an isolated pair of neutral Ir atoms, lowest electronic state found, classical scattering by the repulsive part of the potential, by centre-of-mass energy by scalar-relativistic r²SCAN (remark: not checked against measurements) => momentum-transfer cross section at 100 eV 5.24 Å², momentum-transfer cross section at 300 eV 3.64 Å², momentum-transfer cross section at 1000 eV 2.23 Å², momentum-transfer cross section at 3000 eV 1.32 Å²
removal of one neutral chlorine atom from gaseous CoHCl⁻ to leave CoH⁻ by ωB97M-V//ωB97X-D3(BJ) (remark: not checked against measurements; a ground state's spin is unsure) => dissociation energy D_0 5.52 eV
amorphous SiOCN with 11 at.% H (Si40O40N18C10H14 model), reaction Si-N + H2O → Si-OH + H-N of one molecule with one Si-N bond, reaction at one 1.75 Å bond selected for a low product state, where the attacked Si has 2 O and 2 N ligands and the departing N binds 3 Si at 125° and 126° to that bond by PBE0-D3(BJ) on r²SCAN+rVV10 geometries (remark: the same calculation in r2SCAN+rVV10 missed its lab check on reaction energies; the glass is a bond-switching model) => energy change on reaction, starting from the free gas and the gas-free glass (negative when favoured) -1.47 eV
CH2NH2* on Si-terminated NiSi2(111) by rev-vdW-DF2 (remark: this method missed its lab check) => formation energy w.r.t. CH4(g) + NH3(g) + H2(g) 0.56 eV